First-principles data

| Crystal | System | Functional | Remark | Result |
|---|---|---|---|---|
| rock-salt-structured CaO with Ca-site Be substitution (4 in 16 f.u.) | one quasi-random cell, stress-free, space group P1, pseudocubic axes a ≤ b ≤ c | PBEsol on r2SCAN+rVV10 geometries | this method missed its lab check | high-frequency dielectric constant along a 3.51; bb component of the electronic dielectric tensor 3.54; high-frequency relative permittivity parallel to the c axis 3.51 |
| O-dosed clean W(110), 14.2 O atoms/nm² | one impact of a neutral 15 eV Ar atom, incident along the normal, aimed at a point 0.1 Å from the middle of the widest gap between the top atoms, on a line that passes 1.47 Å from O 1.2 Å above the top and 1.59 Å from O 1.2 Å above the top, slab at 0 K, depths below the host's highest atom, negative above it | r2SCAN molecular dynamics | one trajectory, not a mean | instantaneous penetration depth of the projectile at 1.3 fs -4.18 Å; instantaneous penetration depth of the projectile at 8.9 fs -3.53 Å; instantaneous penetration depth of the projectile at 16.6 fs -2.90 Å; instantaneous penetration depth of the projectile at 26.3 fs -2.20 Å; instantaneous penetration depth of the projectile at 45.3 fs -1.64 Å; instantaneous penetration depth of the projectile at 47.5 fs -1.65 Å |
| hydroxylated monoclinic HfO2(-111), with 2.3 terminal OH and 2.3 bridging OH per nm² | C atom (bonded to 3 H and Zn, and to Hf of the surface) of intact adsorbed ZnMe2, coverage 0.76 per nm² | HSE06 ΔSCF on r2SCAN+rVV10 geometries | not checked against measurements | core-level C 1s binding-energy shift (relative to C bonded to 3 H and Zn in gaseous ZnMe2) -0.80 eV |
| F-modified Si(100) (13.5 F nm⁻² added to the bare p(2×2) buckled-dimer reconstruction) | one impact of a neutral 25 eV Xe atom, incident along the normal, on a line that passes 0.72 Å from F 1.0 Å above the top and 1.81 Å from Si 0.2 Å below the top, slab at 0 K, depths below the host's highest atom, negative above it | r2SCAN molecular dynamics | the total energy wasn't well conserved; one trajectory, not a mean | ΔE_pot at 63.8 fs 6.49 eV; ΔE_pot at 82.7 fs 8.77 eV; ΔE_pot at 191.1 fs 15.95 eV; ΔE_pot at 350.1 fs 12.32 eV; ΔE_pot at 551.1 fs 9.15 eV; ΔE_pot at 698.1 fs 7.49 eV |